NaCu₃TiSe₄ (P4̄3m) was studied in GGA-PBE, where its average volume per atom equals 23 A^3/atom.
A 2D form of TiMoSe₄ (Pmma) (layer count 2) was studied in PBE+D2, where its work function Φ equals 5.5 eV.
The (100) surface of ZrO2 (P42/nmc) (5.4 Å film) was studied in GGA-PBEsol, where its VBM depth below vacuum equals 4.8 eV.
Within GGA-PBE, the (0 0 1) beta-iron monoboride surface (Pnma) (8.0 Å thick film) is found to have a specific surface energy of 2.7 J/m².
the (0 0 1) zirconium oxysulfide surface (P2₁3) (5.6 Å thick film) was studied in HSE06@PBE, where its computed band gap equals 3.5 eV.
the (1 0 0) GeSc₂Se₂Te₂ surface (Imm2) (8.4 Å thick film) was studied in optB88-vdW, where its specific surface energy equals 0.4 J/m².
Within GGA-PBE, Si₂CGe (P3m1) is found to have an a of 3.462 Å and a unit-cell edge length c of 5.955 Å.
the (112̄0) cadmium tin arsenide surface (R3̄m) (6.0 Å thick film) was studied in GGA-PBEsol, where its specific surface energy equals 0.7 J/m².
Within MACE-MPA-0+D3(BJ) (machine-learned potential), the (0 1 0) BaPSe₃ surface (P2₁/c) (16.3 Å thick film) is found to have a specific surface energy of 0.5 J/m².
Within PW91, CaY₂TeSe₃ (Pm) (remark: doubtful: it includes the strain energy of another functional's geometry) is found to have an excess enthalpy over a mechanical mixture of P2/m CaY₂Te₄ and P2/m CaY₂Se₄ of 7.138 meV atom⁻¹.
Within HSE06@PBE, the (0 1 0) hafnium silicate surface (Cmmm) (13.0 Å thick film) is found to have a computed band gap of 3.4 eV. Measurements on bulk HfSiO4 (amorphous) find a band gap of 6.0 eV.
trirutile lithium hexafluorotitanate was studied in r2SCAN+D3(BJ)-ATM, where its computed band gap equals 5.1 eV.
A substitutional As impurity at the Se site in antimony selenoiodide (Pnma) (1/8 substitution) was studied in PBE+D3(BJ), where its computed largest spacing between adjacent energy levels near the Fermi level equals 0.961 eV and its computed HOMO-LUMO gap equals 0.000 eV. As measured, undoped SbSeI (Pnma) has an optical gap of 1.66 eV (single crystal, 300 K, optical transmission).
Within HSE, Ti₂SiGeO₈ (Immm) (remark: doubtful: it includes the strain energy of another functional's geometry) is found to have an excess enthalpy over a mechanical mixture of Cmmm TiGeO₄ and Cmmm TiSiO₄ of 2.878 meV atom⁻¹.
Within r2SCAN0, the (110) surface of zinc-blende AlP (F-43m) (11.6 Å film) is found to have a computed lowest direct band-gap energy E_dir of 3.290 eV. Experiment gives bulk AlP (F-43m) a smallest direct gap of 3.6 eV (298 K).
Within PET-OMAD-S+D3(BJ) (machine-learned potential), a 2D form of HfSSe (P3m1) (layer count 3) is found to have an energy of cleavage of 0.7 J/m².
A neutral Mg vacancy in magnesium oxide (Fm3̄m) (cell size N_atoms = 32) was studied in r²SCAN, where its cell spin magnetic moment equals 2 Bohr magnetons and its largest local magnetic moment (spin contribution) equals 0.179 Bohr magnetons.
Within LDA, Pd₂Pt₄Ge₃ (Amm2) is found to have a ρ of 15.16 g/cc, a ⟨d_NN⟩ of 2.487 Å, an a of 3.407 Å, a cell length b of 11.57 Å, a unit-cell edge length c of 6.730 Å and an average distance from Pd to its 4 nearest neighbors of 2.480 Å.
Within GGA-PBE, the (1 0 0) NbMnGe₄ surface (C2/m) (4.2 Å thick film) is found to have a ⟨d_NN⟩ of 2.647 Å, a distance between the top and bottom atomic planes of the slab of 2.634 Å and a shortest nearest-neighbor distance of 2.621 Å.
Within rev-vdW-DF2, Bi₂SbGaTe₆ (Cm) is found to have an a of 20.44 Å, a cell length b of 4.291 Å, a unit-cell edge length c of 7.495 Å, a ρ of 7.023 g/cc, a ⟨d_NN⟩ of 2.961 Å and a ∠(a, c) of the conventional cell of 98.42 °.
Within r²SCAN, a neutral Zn vacancy (site 1 of 2) in Mg₂CdZnO₄ (Cm) (supercell size: 32 atoms, reference: pure elements) is found to have a formation energy of 5.2 eV.
Within r²SCAN, SnSi₃Ge₂N₈ (Pm) (remark: doubtful) is found to have a directionally averaged hole effective mass (harmonic mean) of 1.767 m₀.
Within GGA-PBEsol, a substitutional Br impurity at the S site (next to 3 Sb and 3 Sn) in a sheet of SnBiSbS₄ (1/16 substitution) is found to have a work function Φ of 4.9 eV.
A 2D form of indium(III) bromide (C2/m) (1L nanosheet) was studied in LDA (remark: doubtful), where its directionally averaged hole effective mass (harmonic mean) equals 0.969 m₀.